Simulation summary

amorphous In-Zn-O with In:Zn = 1:2, Zn atom (bonded to 4 O at 1.93 to 2.10 Å), pristine structure from quench run 3 by r2SCAN (remark: such values missed their lab check; a learned potential made the glass) → ⁶⁷Zn quadrupolar coupling constant C_Q 42.8 MHz, electric field gradient asymmetry parameter 0.42
amorphous Ga-Zn-O with Ga:Zn = 1:2, Zn atom (bonded to 5 O; 3.58 Å from the defect) at interstitial H (charge -1; as H on metal; nearest metals Zn at 1.6 Å, Zn at 1.6 Å, Ga at 3.0 Å, Zn at 3.5 Å and Zn at 3.6 Å) by HSE06 on r2SCAN geometries (remark: such values missed their lab check; a learned potential made the glass; usually not the lowest form at this charge; includes a lasting rearrangement of the glass) → ⁶⁷Zn quadrupolar coupling constant C_Q -14.6 MHz